{"formula": "W deposition on W(110) by thermal ALD (first pulse W((CH3)3CN)2(N(CH3)2)2, second pulse H2O)", "case": "doses: 10 Pa for 2 s then 100 Pa for 10 s, with 5 s purges", "xc": "a mean-field microkinetic model on r2SCAN+rVV10//rev-vdW-DF2 (worse than guessing on published processes)", "remark": "this model missed its lab check; the model has no sink for the precursor's carbon, so any that stays limits growth; saturation is unsure, as dense layers rebuild the surface; no growth of W, with solid C favoured; that may be false, as this functional puts deposition too far uphill", "net per-cycle W growth at 100 °C [atoms/nm²]": 0.00, "net per-cycle W growth at 200 °C [atoms/nm²]": 0.00}